ZrOHI [R-3m, no. 166], at 8 GPa / r²SCAN+D3(BJ) (remark: without LO-TO splitting) / top optical phonon 1360 cm-1
In4TaHf [P4/mmm, no. 123] / DFT (PBEsol) (remark: without LO-TO splitting) / top optical phonon 170 cm-1
Ge5SSe3Te [R3m], -0.5% biaxial strain in the (0001) plane / r2SCAN meta-GGA (remark: without LO-TO splitting) / top optical phonon 258 cm-1
ordered Cd0.4Zn0.6O [Cm, no. 8], +2.4% uniaxial deformation along [100] / HSE06 hybrid DFT (remark: without LO-TO splitting) / top optical phonon 538 cm-1